## Mo2BC [Cmcm], r2SCAN structure, axes c < a < b
LAK results
remark: the lattice has imaginary phonons at 295 K in one or more functionals
specific Sharvin conductance, (001) plane: 0.771 ×10¹⁵ S/m²
specific Sharvin conductance, (100) plane: 0.792 ×10¹⁵ S/m²
specific Sharvin conductance, (010) plane: 0.415 ×10¹⁵ S/m²
specific Sharvin conductance, (110) plane: 0.785 ×10¹⁵ S/m²
specific Sharvin conductance, (101) plane: 0.760 ×10¹⁵ S/m²
specific Sharvin conductance, (011) plane: 0.763 ×10¹⁵ S/m²

## amorphous Si3N4 with surface densities of 4.3 NH2 and 4.3 NH per nm², reaction C2H3O2* + H* → AcOH at a full inhibitor layer of acetic acid (bound by AcOH + NH2* → C2H3O2* + NH3; 4.3 per nm²), 1.16 nm² supercell
transition-state theory on r²SCAN+rVV10 results
remark: this method missed its lab check on layers' densities and losses; its edge-sharing tetrahedra may be unusually reactive; one patch of a glass that a learned potential made; the slab has a lower form
−kB d ln k_des/d(1/T) of the gaseous product at 250 °C: 2.11 eV
log10 of the prefactor of desorption of the gaseous product in s⁻¹ at 250 °C: 18.3
log10 of the rate coefficient for desorption of the gaseous product in s⁻¹ at 250 °C: -2.1

## dissociative ionization of gaseous MoF5(NH2) into MoF4(NH2) + F⁺ + 2 e⁻ by electron impact
B2GP-PLYP-D3(BJ)//ωB97X-D3(BJ) results
remark: not checked against measurements
thermochemical threshold Eth(0 K): 20.65 eV

## amorphous SiCN:H with a hydrogen content of 39 at.% (simulation cell Si36N22C28H54), reaction Si-CH3 + HF → Si-F + CH4 of one molecule with one Si-CH3 bond, 1.86 Å bond selected for a low-energy activated complex, first shell of 2 N and 2 C for the attacked Si, 3 H and 1 Si for the leaving C, Si–C–neighbor angles 110°, 111°, 112°
transition-state theory on r²SCAN+rVV10 results
remark: not checked against measurements; the glass is a bond-switching model; no tunnelling or back reaction
base-10 logarithm of the ZPE-inclusive rate prefactor in s⁻¹ at 25 °C: 13.3
log₁₀ k (k in s⁻¹, from the reactant complex, 400 °C): 2.2
log10 per-bond rate (s⁻¹, equilibrated with 1 bar of gas, 400 °C): -2.4
base-10 logarithm of the ZPE-inclusive rate prefactor in s⁻¹ at 400 °C: 12.7
log₁₀ k (k in s⁻¹, from the reactant complex, 900 °C): 6.4
log10 per-bond rate (s⁻¹, equilibrated with 1 bar of gas, 900 °C): 1.1

## baddeleyite-type hafnium oxide, iridium on the hafnium site, charge -3, atom: Ir with 4 O at 2.01 to 2.08 Å and 1 Hf at 2.66 Å, part of the defect
DFT (r2SCAN) results
ground-state Bader charge of Ir: 0.56 e

## Mg/Ti co-substituted GaN in the layered hexagonal phase, kept flat, with cation-site fractions of 4.17% and 4.17%, respectively, relaxed lattice parameters and positions (zero stress), one Ga44Mg2Ti2N48 SQS, no configurational averaging
r²SCAN+rVV10 results
effective coordination of N atoms: 3.6
average length of bonds to N: 1.949 Å

## NiCl2 (10-14) surface, reaction Ni(HCOO)* + Cl* → Ni vacancy + NiCl(HCOO)(g) at a top Ni atom (originally bonded to 5 Cl), 1.44 nm² surface cell
r²SCAN+rVV10 results
remark: not checked against measurements
E_des of the etch product: 3.28 eV

## HF-mediated Si–O bond scission in the SiO2 model cluster SiF3-OSi(OSiH3)3 in water, explicit solvation by 3 further H2O, 1 mol dm⁻³ etchant, by an associative mechanism
ωB97M-V/SMD//B3LYP-D4 results
remark: this method missed its lab check
gas-phase electronic contribution to the activation free energy at 25 °C: 68.2 kJ/mol
ΔΔG‡_solv (continuum model, 25 °C): -37.3 kJ/mol
zero-point energy contribution to the Gibbs free energy of activation at 25 °C: -2.5 kJ/mol
thermal enthalpy component of the free energy barrier at 25 °C: -2.5 kJ/mol
−TΔS‡ at 25 °C: 6.0 kJ/mol

## aqueous conversion of [Cu(H2O)4]⁺ (tetrahedral, singlet) to [Cu(H2O)3]⁺ (trigonal planar, singlet), water gained or lost referenced to the liquid
ωB97M-V/SMD//B3LYP-D4 with 12 explicit outer waters and a learned potential's vibrations results
remark: not checked against measurements; unsure by about 10 kJ/mol
standard-state Gibbs free energy change (25 °C): 6.0 kJ/mol

## CCCC(a) → 2 C2(a) over Mo(110)
harmonic transition-state theory on rev-vdW-DF2 results
remark: this method missed its lab check on barriers
log10(kf/s⁻¹) at 200 °C: 7.3
log10(kf/s⁻¹) at 300 °C: 8.3
log10(kf/s⁻¹) at 400 °C: 9.0
log10(k_rev/s⁻¹) at 300 °C, per site at unit coverages: 0.1

## otherwise H-covered Si(001)-2×1, band of the antisymmetric deformation of SiH3 bonded to Si (4 modes per cell) at the reacting site after the step Si2H6(g) → SiH3* + SiH3* (at the two atoms of one dimer (bare Si and bare Si)), 2.4 nm² cell
r²SCAN+rVV10 results
remark: the product may have lower forms
intensity-weighted harmonic frequency ΣI_iω_i/ΣI_i: 935 cm-1
harmonic frequency of the deuterated isotopologue (D replacing H): 670 cm-1

## pristine CoSi2(111) terminated by a complete Si–Co–Si triple layer, surface Co atom (bonded to 7 Si, and to Cl of the adsorbate; 0.5 Å below the adsorbate-free surface's top heavy atom) beside reacted SiH2Cl2 (split into ClH2Si (on Co and Si) and Cl (on Co and Si)), 0.91 nm⁻² coverage
PBEsol ΔSCF on r²SCAN+rVV10 geometries results
remark: its lab check passed, but had no case like this; its calibration, in a metal, may not carry over; other products may be lower
binding energy Eb of the cobalt 2p3/2 level with respect to the Fermi energy after calibration to one experimental line: 778.31 eV

## InP (indium phosphide), tin on the indium site
DD-RSH-CAM results
remark: this method missed its lab check
highest stable charge state: 1 e
lowest stable defect charge state: 0.00 e

## pristine (010) facet of Pnma NiSi (smallest lattice constant b), surface Ni atom (bonded to 4 Si, and to Br of the adsorbate; 0.2 Å above the adsorbate-free surface's top heavy atom) beside intact adsorbed SiBr4, 0.89 nm⁻² coverage
r²SCAN on r²SCAN+rVV10 geometries results
remark: the thin slab distorts; the surface is metastable, as it has a lower form; at best metastable, as a reacted form is lower
Bader charge on Ni in the ground state: -0.41 e
Bader charge of Ni with the core hole (hole charge included): -0.01 e

## the reaction cyclo[CH(SiH3)CHCHCHCH]* → (Cp)* + SiH3* on Si/Ti-terminated C54-TiSi2(131) (axes a < b < c)
optB88-vdW//rev-vdW-DF2 results
remark: not checked against measurements
surface reaction energy ΔE, each adsorbate in its own cell: -1.29 eV

## HNMe2 adsorbed on hydroxylated wurtzite ZnO(10-10), with 3.0 terminal OH, 3.0 bridging OH and 3.0 H2O per nm², undissociated, 0.75 molecules/nm²
r²SCAN+rVV10 results
shortest hydrogen bond donated by surface O-H groups, H···N distance: 1.49 Å
largest change in N–H bond distance upon adsorption: 0.016 Å
largest change in C–N bond distance upon adsorption: 0.011 Å

## free-standing HfO2 slab (parent phase: tetragonal P42/nmc, orientation: (101), cation layers: 6), indexed on a 3.6 × 3.6 × 5.2 Å cell, bare, doped with 1 Al for Hf and 1 F for O per 45 Å² cell, dopants in the outermost cation layer
r²SCAN+rVV10 results
remark: not checked against measurements; the doped film is only metastable; the k-mesh can miss a band edge
ionization potential (IP) at the face nearest the dopants: 7.27 eV
ionisation potential of the surface furthest from the dopants: 7.16 eV
E_vac − E_CBM at the surface near the dopants: 2.48 eV
depth of the conduction band minimum below the vacuum level of the far face: 2.37 eV
calculated bandgap (counting any surface states): 4.79 eV

## amorphous Ga2O3, Ga atom (bonded to 5 O at 1.85 to 2.13 Å), defect-free, quenched sample 2
DFT (r2SCAN) results
remark: such values missed their lab check; a learned potential made the glass
⁷¹Ga quadrupolar coupling constant C_Q: -17.5 MHz
electric-field-gradient (EFG) asymmetry η: 0.52

## non-crystalline InGaZnO4 with 6.9 surface OH per nm², reaction O-H* + In(acac)3 → O-In(acac)2* + Hacac (first ligand exchange), 1.16 nm² surface cell
rev-vdW-DF2//r²SCAN+rVV10 results
remark: r2SCAN+rVV10 missed its lab check on barriers; one patch of a glass that a learned potential made
Ea,overall incl. desorption (largest energy increase from any state to a later one): 0.62 eV

## clean (0001) surface of ruthenium, reaction Hf(MeCp)2Me(OMe) → C14H19HfO* + H* (by C-H scission; Hf(MeCp)2Me(OMe) = methoxo(methyl)bis(methylcyclopentadienyl)hafnium) at a full inhibitor layer of butanal (bound by butanal → C4H7O* + ½ H2; 3.8 per nm²), less one molecule per cell,, 1.57 nm² supercell
optB88-vdW//r²SCAN+rVV10 results
remark: not checked against measurements
ETS relative to the separated reactants: -0.11 eV
energy barrier with respect to the adsorbed state: 1.16 eV
ΔETS = ETS(with inhibitor) − ETS(without inhibitor), best site on each surface: 1.47 eV
reaction energy with the products still adsorbed, referenced to the separated reactants: -0.67 eV

## polar orthorhombic (Pca21) Hf0.5Zr0.5O2 with Ca on 3.12% of the cation sites and compensating vacancies on 1.56% of the O sites, (001) film at +3% biaxial strain, one quasi-random Zr16Hf15CaO63 cell, lowest unconstrained path found for polarization reversal in 32 formula units
HSE06 on r²SCAN+rVV10 geometries results
remark: not checked against measurements; the path passes a structure below both polar states; its saddle is one of uniform reversal
switching barrier Eb: 0.7 meV per formula unit

## rutile tin dioxide, carbon on the tin site
G0W0 from r²SCAN + r²SCAN relaxation energies results
remark: the host's gap may be too narrow; the carriers probably lie mostly on the host's atoms; not converged with the cell's size; not checked against measurements
(0/+) charge transition level above the VBM: 1.13 eV

## B2 IrAl, r2SCAN lattice parameters and atomic positions
DFT-PBEsol results
average Fermi velocity: 9.00 ×10⁵ m/s

## borophosphosilicate glass (Si28B6P4O75, B:P:Si = 3:2:14), reaction P-O + H2O → P-OH + H-O of one molecule with one P-O bond, attack on P in one PO4 unit, breaking a representative 1.57 Å bond to the O that bridges 1 P and 1 Si at 127°
r²SCAN+rVV10 results
remark: the glass is a bond-switching model
ZPE(products) − ZPE(free reactant molecule) − ZPE(empty glass): 0.12 eV

## reaction SnCl(NH2)3(g) → Sn(NH2)3(g) + Cl(g)
ωB97M-V//ωB97X-D3(BJ) results
remark: not checked against measurements
BDE at 0 K: 3.95 eV

## the gas-phase addition MoO2F2 + SiH2Cl2 → MoO(SiH2ClO)ClF2
transition-state theory with Eckart tunneling on PW6B95-D3(BJ)//ωB97X-D3(BJ) results
remark: not checked against measurements; may be far slower at low pressure
log10 of the bimolecular rate constant in cm³/(molecule·s) at 100 °C (high-pressure limit): -22.4
log10 of the bimolecular rate constant in cm³/(molecule·s) at 200 °C (high-pressure limit): -20.9
log10 of the bimolecular rate constant in cm³/(molecule·s) at 300 °C (high-pressure limit): -19.8
log10 of the bimolecular rate constant in cm³/(molecule·s) at 400 °C (high-pressure limit): -19.1

## wurtzite AlN, (0001) film at 0% biaxial strain, lowest unconstrained path found for polarization reversal in 48 formula units
r²SCAN+rVV10 results
remark: not checked against measurements
switching barrier Eb: 95.9 meV per formula unit

## the fourth intermediate in the aqueous cleavage of the Ge-O bond of GeF3-OSiH3 (a cluster model of SiGe's oxide) by H3PO4, 3 further explicit waters, etchant at 1 mol/L, associative path; at this point: adduct
ωB97M-V/SMD//B3LYP-D4 results
Ge-O Wiberg bond order (bond to the leaving group): 0.39
intrinsic atomic orbital partial charge on the central germanium atom: 1.82 e
net atomic charge of the leaving O from IAO population analysis: -0.81 e

## aqueous conversion of [Si(H2SiO4)(H3SiO4)(OH)2]⁻ (tetrahedral, singlet, ligand bound by 2 O, protonated at O ×5) to [SiO(H3SiO4)2(OH)]⁻ (tetrahedral, singlet, ligand bound by 2 O, protonated at O ×6), balanced by liquid water; ligand, in any protonation state: silicate
ωB97M-V/SMD//B3LYP-D4 with no outer waters results
remark: not checked against measurements
standard-state Gibbs free energy change (25 °C): 12.7 kJ/mol

## single silicon atom adsorbed on the Hf/Si-terminated (211) face of Hf2Si in the CuAl2 structure, bulk-truncated surface, most stable termination
DFT-PBEsol results
remark: the same calculation in r2SCAN missed its lab check on pure metals' adatoms; this ideal face wouldn't be stable in equilibrium; the path runs obliquely to this direction
migration energy along [-111]: 1.82 eV
migration barrier across [-111]: 1.82 eV

## gas-phase oxidative addition MoCp(CO)(NO) + H2O → MoHCp(OH)(CO)(NO)
ωB97X-D3(BJ) results
r(O···H) in the product (cleaved bond): 3.49 Å
Mayer bond order of the broken O-H bond in the product: 0.00
interatomic distance R(Mo-O) of the newly created bond in the product: 2.03 Å
Mayer bond order of the new Mo-O bond in the product: 0.98
interatomic distance R(Mo-H) of the newly created bond in the product: 1.70 Å
Mayer bond order of the new Mo-H bond in the product: 0.79

## non-crystalline Al2O3 with 7.2 surface OH groups per square nanometer, reaction C6H5FN* + H* → FC6H4NH2 at a full inhibitor layer of FC6H4NH2 (bound by FC6H4NH2 + OH* → C6H5NF* + H2O; 3.6 per nm²), 1.11 nm² supercell
transition-state theory on ωB97M-V//r²SCAN+rVV10 results
remark: r2SCAN+rVV10 missed its lab check on layers' densities and losses; one patch of a glass that a learned potential made; the loss may only thin the layer; the slab has a lower form
log₁₀ of the net reaction rate per surface site (s⁻¹) at 150 °C, side reactions ignored: 2.8
log₁₀ of the net reaction rate per surface site (s⁻¹) at 250 °C, side reactions ignored: 5.3
log₁₀ of the net reaction rate per surface site (s⁻¹) at 350 °C, side reactions ignored: 6.6
log₁₀ of the net reaction rate per surface site (s⁻¹) at 450 °C, side reactions ignored: 7.4